Computed values

## P4/nmm LaOF(001) on monolayer MoS2
r2SCAN+rVV10 results
remark: this method missed its lab check
static relative permittivity of the film normal to the interface: 10.7

## Fm-3m MgO(100) on graphene
r2SCAN+rVV10 results
remark: this method missed its lab check
static relative permittivity of the film normal to the interface: 9.84